{"formula": "PbS (lead(II) sulfide)", "sg": "Cmcm", "xc": "r2SCAN+rVV10", "weighted surface energy γ̄ (Wulff shape) [J m-2]": 0.36, "Wulff area ratio A_{hkl}/A_total for the dominant form [%]": 39, "flatness of the Wulff polyhedron": 1.58, "elongation of the equilibrium crystal shape": 1.02, "equilibrium crystal shape (ECS) sphericity Ψ": 0.88, "formation energy of a 5-nanometer particle [eV per atom]": -0.573}
{"formula": "Nb₅HfGe₆Sb₅Te", "sg": "P4mm", "xc": "DFT (r2SCAN)", "weighted surface energy γ̄ (Wulff shape) [J m-2]": 0.59, "Wulff area ratio A_{hkl}/A_total for the dominant form [%]": 68, "flatness of the Wulff polyhedron": 4.54, "elongation of the equilibrium crystal shape": 1, "equilibrium crystal shape (ECS) sphericity Ψ": 0.65, "formation energy of a 5-nanometer particle [eV per atom]": -0.276}
{"formula": "zinc blende mercuric selenide", "sg": "F-43m", "xc": "r2SCAN+rVV10", "weighted surface energy γ̄ (Wulff shape) [J m-2]": 0.28, "Wulff area ratio A_{hkl}/A_total for the dominant form [%]": 54, "flatness of the Wulff polyhedron": 1, "elongation of the equilibrium crystal shape": 1, "equilibrium crystal shape (ECS) sphericity Ψ": 0.94, "formation energy of a 5-nanometer particle [eV per atom]": -0.164}
{"formula": "KSr4Ti2Ta6Ru16Sn8", "sg": "I4/mmm", "xc": "r2SCAN+rVV10", "weighted surface energy γ̄ (Wulff shape) [J m-2]": 0.63, "Wulff area ratio A_{hkl}/A_total for the dominant form [%]": 77, "flatness of the Wulff polyhedron": 6.47, "elongation of the equilibrium crystal shape": 1, "equilibrium crystal shape (ECS) sphericity Ψ": 0.54, "formation energy of a 5-nanometer particle [eV per atom]": -0.306}
{"formula": "C40 TiSi2", "sg": "P6222", "xc": "DFT (PBEsol)", "weighted surface energy γ̄ (Wulff shape) [J m-2]": 1.93, "Wulff area ratio A_{hkl}/A_total for the dominant form [%]": 56, "flatness of the Wulff polyhedron": 1, "elongation of the equilibrium crystal shape": 1.07, "equilibrium crystal shape (ECS) sphericity Ψ": 0.96, "formation energy of a 5-nanometer particle [eV per atom]": -0.443}
{"formula": "Ti₂Na₂Ge₂O", "sg": "I4/mmm", "case": "face: (0 0 1)", "xc": "DFT (r2SCAN)", "weighted surface energy γ̄ (Wulff shape) [J m-2]": 0.57, "Wulff area ratio A_{hkl}/A_total for the dominant form [%]": 55, "flatness of the Wulff polyhedron": 2.93, "elongation of the equilibrium crystal shape": 1, "equilibrium crystal shape (ECS) sphericity Ψ": 0.77, "formation energy of a 5-nanometer particle [eV per atom]": -0.933}
{"formula": "V₂AlO₄", "sg": "Imma", "xc": "DFT (r2SCAN)", "weighted surface energy γ̄ (Wulff shape) [J m-2]": 1.88, "Wulff area ratio A_{hkl}/A_total for the dominant form [%]": 21, "flatness of the Wulff polyhedron": 1.07, "elongation of the equilibrium crystal shape": 1.08, "equilibrium crystal shape (ECS) sphericity Ψ": 0.95, "formation energy of a 5-nanometer particle [eV per atom]": -2.666}
{"formula": "La₃NTe", "sg": "Cmcm", "xc": "r2SCAN+rVV10", "remark": "with most of the surface rearranged", "weighted surface energy γ̄ (Wulff shape) [J m-2]": 0.82, "Wulff area ratio A_{hkl}/A_total for the dominant form [%]": 31, "flatness of the Wulff polyhedron": 1.03, "elongation of the equilibrium crystal shape": 1.11, "equilibrium crystal shape (ECS) sphericity Ψ": 0.95, "formation energy of a 5-nanometer particle [eV per atom]": -1.196}
{"formula": "BaIn2Al2", "sg": "I4/mmm", "case": "face: (0 0 1)", "xc": "r2SCAN+rVV10", "weighted surface energy γ̄ (Wulff shape) [J m-2]": 0.78, "Wulff area ratio A_{hkl}/A_total for the dominant form [%]": 53, "flatness of the Wulff polyhedron": 1, "elongation of the equilibrium crystal shape": 1.03, "equilibrium crystal shape (ECS) sphericity Ψ": 0.94, "formation energy of a 5-nanometer particle [eV per atom]": -0.208}
{"formula": "ZrLaN₂", "sg": "R-3m", "xc": "r2SCAN+rVV10", "weighted surface energy γ̄ (Wulff shape) [J m-2]": 1.33, "Wulff area ratio A_{hkl}/A_total for the dominant form [%]": 93, "flatness of the Wulff polyhedron": 1, "elongation of the equilibrium crystal shape": 1.04, "equilibrium crystal shape (ECS) sphericity Ψ": 0.83, "formation energy of a 5-nanometer particle [eV per atom]": -1.666}
{"formula": "Cu₆YTl₈LiF₂₄", "sg": "Pm-3", "xc": "DFT (r2SCAN)", "weighted surface energy γ̄ (Wulff shape) [J m-2]": 0.39, "flatness of the Wulff polyhedron": 1, "elongation of the equilibrium crystal shape": 1}
{"formula": "Bi₁₂TlO₂₀", "sg": "I23", "xc": "DFT (r2SCAN)", "remark": "with most of the surface rearranged", "weighted surface energy γ̄ (Wulff shape) [J m-2]": 0.41, "flatness of the Wulff polyhedron": 1, "elongation of the equilibrium crystal shape": 1, "equilibrium crystal shape (ECS) sphericity Ψ": 0.94, "formation energy of a 5-nanometer particle [eV per atom]": -1.145}
{"formula": "MgO₂ (magnesium peroxide)", "sg": "Pnnm", "xc": "r2SCAN+rVV10", "weighted surface energy γ̄ (Wulff shape) [J m-2]": 1.17, "Wulff area ratio A_{hkl}/A_total for the dominant form [%]": 70, "flatness of the Wulff polyhedron": 1.23, "elongation of the equilibrium crystal shape": 1.05, "equilibrium crystal shape (ECS) sphericity Ψ": 0.80, "formation energy of a 5-nanometer particle [eV per atom]": -1.798}
{"formula": "ZnErSi", "sg": "P6₃/mmc", "xc": "DFT (r2SCAN)", "weighted surface energy γ̄ (Wulff shape) [J m-2]": 1.34, "flatness of the Wulff polyhedron": 1.09, "elongation of the equilibrium crystal shape": 1, "equilibrium crystal shape (ECS) sphericity Ψ": 0.93, "formation energy of a 5-nanometer particle [eV per atom]": -0.488}
{"formula": "BiAsO3", "sg": "P21/c", "xc": "DFT (r2SCAN)", "weighted surface energy γ̄ (Wulff shape) [J m-2]": 0.26, "Wulff area ratio A_{hkl}/A_total for the dominant form [%]": 47, "flatness of the Wulff polyhedron": 1.64, "elongation of the equilibrium crystal shape": 2.05, "equilibrium crystal shape (ECS) sphericity Ψ": 0.77, "formation energy of a 5-nanometer particle [eV per atom]": -1.267}
{"formula": "MnCr₈", "sg": "I4/mmm", "case": "face: (0 0 1)", "xc": "DFT (PBEsol)", "weighted surface energy γ̄ (Wulff shape) [J m-2]": 3.68, "flatness of the Wulff polyhedron": 1, "elongation of the equilibrium crystal shape": 1, "equilibrium crystal shape (ECS) sphericity Ψ": 0.95, "formation energy of a 5-nanometer particle [eV per atom]": 0.335, "A({001})/A_total from the Wulff construction [%]": 4}
{"formula": "W₅Nb₄Ta₁₂NaTeSe", "sg": "P4mm", "xc": "DFT (r2SCAN)", "weighted surface energy γ̄ (Wulff shape) [J m-2]": 0.72, "Wulff area ratio A_{hkl}/A_total for the dominant form [%]": 78, "flatness of the Wulff polyhedron": 6.65, "elongation of the equilibrium crystal shape": 1, "equilibrium crystal shape (ECS) sphericity Ψ": 0.53, "formation energy of a 5-nanometer particle [eV per atom]": 0.018}
{"formula": "Tl₂Ti₇B₁₂", "sg": "P-6m2", "xc": "DFT (r2SCAN)", "weighted surface energy γ̄ (Wulff shape) [J m-2]": 0.78, "Wulff area ratio A_{hkl}/A_total for the dominant form [%]": 81, "elongation of the equilibrium crystal shape": 1}
{"formula": "ordered Hg₀.₂₅Zn₀.₇₅Se", "sg": "P-43m", "xc": "r2SCAN+rVV10", "weighted surface energy γ̄ (Wulff shape) [J m-2]": 0.48, "flatness of the Wulff polyhedron": 1, "elongation of the equilibrium crystal shape": 1, "equilibrium crystal shape (ECS) sphericity Ψ": 0.93, "formation energy of a 5-nanometer particle [eV per atom]": -0.571}
{"formula": "La₃SrSb₂", "sg": "P4/nmm", "xc": "r2SCAN+rVV10", "weighted surface energy γ̄ (Wulff shape) [J m-2]": 0.72, "Wulff area ratio A_{hkl}/A_total for the dominant form [%]": 37, "flatness of the Wulff polyhedron": 1.44, "elongation of the equilibrium crystal shape": 1, "equilibrium crystal shape (ECS) sphericity Ψ": 0.89, "formation energy of a 5-nanometer particle [eV per atom]": -0.873}
{"formula": "Bi₂Ge₃Te₆", "sg": "C2/m", "xc": "r2SCAN+D4", "weighted surface energy γ̄ (Wulff shape) [J m-2]": 0.29, "Wulff area ratio A_{hkl}/A_total for the dominant form [%]": 33, "flatness of the Wulff polyhedron": 1.47, "elongation of the equilibrium crystal shape": 1.35, "equilibrium crystal shape (ECS) sphericity Ψ": 0.86, "formation energy of a 5-nanometer particle [eV per atom]": -0.021}
{"formula": "scandium aluminate perovskite", "xc": "DFT (r2SCAN)", "weighted surface energy γ̄ (Wulff shape) [J m-2]": 1.77, "Wulff area ratio A_{hkl}/A_total for the dominant form [%]": 55, "flatness of the Wulff polyhedron": 1.09, "elongation of the equilibrium crystal shape": 1.02, "equilibrium crystal shape (ECS) sphericity Ψ": 0.94, "formation energy of a 5-nanometer particle [eV per atom]": -3.438}
{"formula": "CaRhO3", "sg": "C2/m", "xc": "DFT (r2SCAN)", "weighted surface energy γ̄ (Wulff shape) [J m-2]": 0.89, "Wulff area ratio A_{hkl}/A_total for the dominant form [%]": 37, "flatness of the Wulff polyhedron": 1.24, "elongation of the equilibrium crystal shape": 1.23, "equilibrium crystal shape (ECS) sphericity Ψ": 0.91, "formation energy of a 5-nanometer particle [eV per atom]": -1.685}
{"formula": "chalcopyrite InAuTe₂", "case": "face: (0 0 1)", "xc": "r2SCAN+rVV10", "weighted surface energy γ̄ (Wulff shape) [J m-2]": 0.33, "flatness of the Wulff polyhedron": 1, "elongation of the equilibrium crystal shape": 1.3, "equilibrium crystal shape (ECS) sphericity Ψ": 0.91, "formation energy of a 5-nanometer particle [eV per atom]": -0.160, "A({001})/A_total from the Wulff construction [%]": 0.0}